Calculated properties

The reaction Ru(dmbd)(CO)3 → Ru(dmbd)(CO)2* + CO (Ru(dmbd)(CO)3 = tricarbonyl(2,3-dimethylbutadiene)ruthenium) on chlorinated monoclinic HfO$_{2}$($\bar{1}$11) slab with a terminal Cl density of 2.3 nm⁻² and a bridging Cl density of 6.9 nm⁻² (1.31 nm² supercell) was studied in HSE06-D3(BJ)//r2SCAN+rVV10 (remark: r2SCAN+rVV10 missed its lab check on barriers; includes the strain of a crowded layer), where its activation barrier from the adsorbed state equals 1.73 eV and its ΔE$_{TS}$ (vs. separated reactants) equals 0.99 eV.
The reaction O-H* + MoCl5 → O-MoCl4* + HCl at a full inhibitor layer of acetylacetone (enol) (bound by Hacac + OH* → C5H7O2* + H2O; 3.6 per nm²), less one molecule per cell, on OH-terminated amorphous Al$_{2}$O$_{3}$ (7.2 OH nm⁻²) (1.11 nm² surface unit cell, gas-phase pressure of 10 Pa) was studied in transition-state theory on rev-vdW-DF2//r2SCAN+rVV10 (remark: not checked against measurements; a product has no bond to the surface, and might desorb; a surface atom is drawn up, over an unknown barrier; from a constrained structure, not a true saddle; one patch of a glass that a learned potential made; the slab has a lower form; the top may be a constrained point on the way into the layer; with estimated vibrations), where its log10 of the site-normalized net reaction rate in s⁻¹ at 250 °C, with competing channels neglected equals 0.4, its log10 of the site-normalized net reaction rate in s⁻¹ at 400 °C, with competing channels neglected equals 0.1 and its log10 of the site-normalized net reaction rate in s⁻¹ at 550 °C, with competing channels neglected equals 0.0.
Within r2SCAN+rVV10, the reaction C4H9S* → C4H9* + S* at a full inhibitor layer of butanethiol (bound by BuSH + OH* → C4H9S* + H2O; 3.8 per nm²) on amorphous RuO$_{2}$ film on Ru(0001) bearing 3.8 OH/nm² (model of the native oxide on Ru) (1.57 nm² supercell) (remark: this method missed its lab check on layers' densities and losses; a structure isn't fully relaxed; its electronic state is in doubt; one patch of a glass that a learned potential made; the products may lie far above their lowest places) is found to have a reaction energy before product desorption of 1.51 eV.
The reaction [C8H17O3P]H* + Hf(NMe2)4 → [C8H17O3P]Hf(NMe2)3* + HNMe2 (Hf(NMe2)4 = tetrakis(dimethylamido)hafnium) at a full inhibitor layer of octylphosphonic acid (bound by OctPO3H2 + NH2* → PC8H18O3* + NH3; 4.3 per nm²), less one molecule per cell, on amorphous Si3N4 with 4.3 NH2 and 4.3 NH per nm² (1.16 nm² cell) was studied in r2SCAN+rVV10 (remark: not checked against measurements; from a constrained structure, not a true saddle; its edge-sharing tetrahedra may be unusually reactive; one patch of a glass that a learned potential made; the reference layer relaxed to a lower form; the slab has a lower form), where its ΔE$_{TS}$ (vs. separated reactants) equals 0.47 eV and its activation barrier from the adsorbed state equals 1.14 eV.
The reaction SiH2(NEt2)2 → SiH2(NEt2)* + NEt2* (SiH2(NEt2)2 = bis(diethylamino)silane) at a full inhibitor layer of aniline (bound by aniline → C6H6N* + ½ H2; 2.7 per nm²) on bare W(110) (1.48 nm² cell) was studied in rev-vdW-DF2//r2SCAN+rVV10 (remark: not checked against measurements; the inhibitors move aside, over an unknown barrier), where its ΔE$_{TS}$ (vs. separated reactants) equals 1.79 eV, its activation barrier from the adsorbed state equals 2.55 eV, its inhibitor-induced shift in transition-state energy (inhibited minus uninhibited surface, each at its best site) equals 4.92 eV and its ΔE$_{rxn}$ (separated reactants → adsorbed products) equals 1.30 eV.
Within rev-vdW-DF2//r2SCAN+rVV10, the reaction O-H* + Ru(tmm)(CO)3 → O-Ru(CO)3(tmm·H)* (Ru(tmm)(CO)3 = tricarbonyl(trimethylenemethane)ruthenium) at a full inhibitor layer of butylphosphonic acid (bound by BuPO3H2 → PC4H10O3* + H*; 2.8 per nm²), less one molecule per cell, on wurtzite-type CoO(0001) surface with a bridging OH coverage of 5.7 nm⁻² (model of the native oxide of Co) (1.40 nm² supercell) (remark: not checked against measurements; the reference layer relaxed to a lower form; this method nearly closes the oxide's gap) is found to have a ΔE$_{TS}$ (vs. separated reactants) of 0.71 eV, an activation barrier from the adsorbed state of 1.55 eV, an inhibitor-induced shift in transition-state energy (inhibited minus uninhibited surface, each at its best site) of 0.27 eV and a ΔE$_{rxn}$ (separated reactants → adsorbed products) of -0.32 eV.
Within r2SCAN+rVV10, the reaction N-H* + RuCp2 → N-Ru(C5H5)* + CpH (RuCp2 = bis(cyclopentadienyl)ruthenium) on (101) surface of α-cristobalite SiO$_{2}$ at a coverage of 4.9 NH$_{2}$ nm⁻² (1.63 nm² supercell) (remark: the slab has a lower form; the surface is metastable, as it has a lower form) is found to have a newly formed Ru-N bond length in the product of 1.98 angstrom.
Within r2SCAN+rVV10, the reaction Hf(NMe2)4 → C8H23HfN4* + H* (by C-H scission, with the H going to the surface's N; Hf(NMe2)4 = tetrakis(dimethylamido)hafnium) on distorted cubic TaN(100), bare (1.54 nm² supercell) (remark: this method missed its lab check on barriers; a structure isn't fully relaxed; includes a rearrangement of the surface; the ideal slab's distortion is peculiar to this cell) is found to have an activation barrier from the adsorbed state of 1.44 eV.
Within optB88-vdW//r2SCAN+rVV10, (cyclopentadienyl)tris(dimethylamido)hafnium adsorbed on Si0.5Ge0.5(100)-(2×1), with one H on each dimer atom (1.22 nm² cell) (remark: not checked against measurements; one random arrangement of the alloy) is found to have an energy change on adsorption of the intact molecule (negative if bound) of -0.86 eV.
Within transition-state theory on rev-vdW-DF2//r2SCAN+rVV10, the reaction CoCp2 → Co(C5H5)* + C5H5* (CoCp2 = bis(cyclopentadienyl)cobalt) at a full inhibitor layer of acetic acid (bound by AcOH → C2H3O2* + ½ H2; 6.8 per nm²), less one molecule per cell, on clean Co(0001) (1.47 nm² surface unit cell, gas-phase pressure of 10 Pa) (remark: not checked against measurements; a structure isn't fully relaxed; from a constrained structure, not a true saddle; its electronic state is in doubt; the final products' energy is unknown; the inhibitors move aside, over an unknown barrier; with estimated vibrations) is found to have a log10 of the site-normalized net reaction rate in s⁻¹ at 150 °C, with competing channels neglected of -46.5, a log10 of the site-normalized net reaction rate in s⁻¹ at 250 °C, with competing channels neglected of -37.9 and a log10 of the site-normalized net reaction rate in s⁻¹ at 350 °C, with competing channels neglected of -32.0.
Within rev-vdW-DF2//r2SCAN+rVV10, the reaction [C4H9S]* + HfCp(OMe)3 → OMe* + [C4H9S]Hf(C5H5)(OMe)2 (HfCp(OMe)3 = (cyclopentadienyl)trimethoxohafnium) at a full inhibitor layer of butanethiol (bound by BuSH → C4H9S* + ½ H2; 6.1 per nm²), less one molecule per cell, on bare Cu(111) (1.48 nm² cell) (remark: not checked against measurements; from a constrained structure, not a true saddle) is found to have a ΔE$_{TS}$ (vs. separated reactants) of 2.83 eV and an activation barrier from the adsorbed state of 3.50 eV.
Within transition-state theory on HSE06-D3(BJ)//r2SCAN+rVV10, the reaction Ru(dmpd)* + H2 → RuH* + Hdmpd on amorphous TiO2 with 4.1 OH per nm², carrying the product of O-H* + Ru(dmpd)2 → O-Ru(dmpd)* + Hdmpd (1.46 nm² cell, gas at 10 Pa) (remark: not checked against measurements; one patch of a glass that a learned potential made; the precursor's own reaction is doubtful; with estimated vibrations) is found to have a log10 of the rate constant from the adsorbed state in s⁻¹ at 250 °C of 9.6.
Tetrakis(dimethylamido)hafnium adsorbed on hydroxylated hexagonal La2O3(0001), with 10.0 OH per nm² (1.20 nm² cell) was studied in r2SCAN+rVV10 (remark: includes a rearrangement of the surface; the slab has a lower form; the surface has many forms, and lower ones may exist), where its change in the cell's dipole moment on adsorption (positive if its positive end points outward) equals -0.46 e Å, its zero-point correction to the adsorption energy, ΔE$_{ZPE}$ equals 0.18 eV and its harmonic adsorption entropy at 250 °C and 1 bar equals -324 J/(mol K).
Within r2SCAN+rVV10, H2 adsorbed on a full inhibitor layer of CF3COOH (bound by CF3COOH → C2O2F3* + ½ H2; 5.6 per nm²) on clean (100)-oriented TiN surface (1.78 nm² supercell) is found to have a nearest-neighbour distance from the molecule's H to surface F of 2.91 angstrom and a net Bader charge of the adsorbed molecule of 0.01 e.
The reaction O-H* + HfCp(NMe2)3 → O-Hf(NMe2)3* + CpH (HfCp(NMe2)3 = (cyclopentadienyl)tris(dimethylamido)hafnium) on (0001) face of 4H-SiC with a single OH on every outermost silicon (0.98 nm² surface unit cell, gas-phase pressure of 10 Pa) was studied in transition-state theory on rev-vdW-DF2//r2SCAN+rVV10 (remark: this method missed its lab check on sticking probabilities; on the hexagonally stacked one of this polytype's two terraces; the saddle may be that of another motion; with estimated vibrations), where its log10 of the rate constant from the adsorbed state in s⁻¹ at 250 °C equals -6.3.
Tricarbonyl(trimethylenemethane)ruthenium adsorbed on a full inhibitor layer of butylphosphonic acid (bound by BuPO3H2 → PC4H10O3* + ½ H2; 4.8 per nm²), less one molecule per cell, on bare Pt(111) (1.67 nm² cell) was studied in r2SCAN+rVV10 (remark: the reference layer relaxed to a lower form), where its shortest distance from the molecule's H to an inhibitor's O equals 2.38 angstrom, its Ru height of the precursor above the pristine layer's top heavy atom equals 2.0 angstrom and its net Bader charge of the adsorbed molecule equals 0.00 e.